## α-cristobalite SiO2(101) with a single-silanol density of 4.9 nm⁻², band of the O-H stretch of weakly hydrogen-bonded OH bonded to Si (one mode per cell) at the reacting site before the step Y-O-H* + HfCl4 → Y-O-HfCl3* + HCl (earlier: YCp3 binds at O-H and loses Cp as CpH, then H2O replaces the grafted group's Cp with OH, releasing CpH (twice)), lateral cell size 1.6 nm²
r²SCAN+rVV10 results
remark: not checked against measurements; one OH had gained or lost an atom beforehand, which the equation doesn't show; noisy force constants
IR intensity per cell from the dynamic dipole normal to the surface: 14 km/mol